Simulation summary

r2SCAN+rVV10 gives an MFM capacitor at 0 V (ferroelectric: Pca21 Hf0.5Zr0.5O2 (001), both electrodes: Si-terminated CoSi2 (001)) (8 cation planes thick, ordered alloy, fluorite-type CoSi2 strained to fit the film, abrupt single-domain model, polarization counted from cubic fluorite, with 1/2 O added for each outermost cation at its top interface, polarized away from the top interface, at the interface that the polarization points away from) (remark: not checked against measurements; the electrode is strained by up to 5.1%) a 2D density of Hf(film)···Si(electrode) close contacts of 11.4 per nm², a length of the shortest contact between hafnium in the film and silicon in the electrode of 3.32 Å and an interatomic distance averaged over Hf(film)···Si(electrode) contacts of 3.36 Å.